First-principles data

With DFT-PBE, we obtain for CdHfO3 (R3c) a calculated maximum bandgap in the neighbourhood of the Fermi energy of 2.559 eV and a calculated ε(lowest unoccupied) − ε(highest occupied) of 2.559 eV.
Calculations on hexagonal close-packed Ni with DFT-PBE yield an a-axis length of 2.481 Å, a lattice parameter c of 4.089 Å, a density ρ of 8.943 g/cm^3, an average distance from each atom to its closest neighbor of 2.481 Å and a min. internuclear distance of 2.481 Å. Measurements on Ni (P63/mmc) find a = 2.5, c = 4.09 Å (hexagonal, condensed from nickel vapour). Measurements on Ni (fcc, Fm-3m) find a density of 8.8 g/cm³ (298 K).
With RPBE, we obtain for SnSiGe (Cm) (remark: doubtful: it includes the strain energy of another functional's geometry) a mixing energy relative to SnSi2 and SnGe2 in the C2/m structure of 16.77 meV/atom.
Calculations on the half-Heusler MnNiAs(110) surface (10.0 Å film) with DFT-PBE yield a γ_surf of 1.28 J m⁻².
With DFT (LDA), we obtain for a (100) film of InSb (about 12 Å thick) a DOS within ~0.2 eV of E_F of 0.366 states/eV per atom.
Calculations on the (100) surface of Pb2SnSeTe2 (Imm2) (8.9 Å film) with hybrid DFT (HSE06) yield a calculated band gap E_g of 1.03 eV.
With DFT (LDA), we obtain for a (10-10) film of CuNiTe2 (about 7 Å thick, with Se for the outermost Te) a DOS within ~0.2 eV of E_F of 0.811 states/eV per atom.
Calculations on Cd2SSe (P3m1) with DFT-PBE yield an a-axis length of 4.291 Å and a lattice parameter c of 7.005 Å.